Calculated properties

With PBEsol on HSE06 geometries, we obtain for the (Ba_Hf + Li_i) complex in monoclinic HfO2 (charge 0, spin 1/2, about C1 symmetry, nucleus: O with 1 Li at 1.96 Å, 2 Hf at 2.00 to 2.09 Å, 1 O at 2.06 Å and 1 Ba at 2.51 Å, 2.06 Å from the atom with the most spin) (remark: this charge is never the stable one) an isotropic ¹⁷O hyperfine coupling a of -49.7 MHz, an axial ¹⁷O hyperfine coupling b (A∥ = a + 2b) of -57.4 MHz, a quadrupole coupling eQVzz/h of ¹⁷O of -4.54 MHz and a net spin on the atom (in its Voronoi cell) of 0.353 electrons.

With DFT (PBEsol), we obtain for the solute Mn on the (111) surface of Rh (Fm-3m) (unreconstructed, with the B step (close-packed, with a triangular microfacet), on the vicinal (332) surface with terraces 12.3 Å wide, one Mn per 8.0 Å of step, with Mn in place of a top-layer Rh atom at the step's foot) a magnetic moment of Mn of 3.0 μB.